Crystal; Symmetry; Case; Theory; Remark; Vertical photoionisation energy for electron release from charge state -1 [eV]
monoclinic HfO2; P21/c, #14; F_O-v_O pair, O sites: CN = 4 to Hf, d_avg = 2.20 Å, and CN = 3 to Hf, d_avg = 2.08 Å, M = 1 μB (q = 0), 0 μB (q = -1); DFT-HSE06; such energies were too low in their lab check; 1.05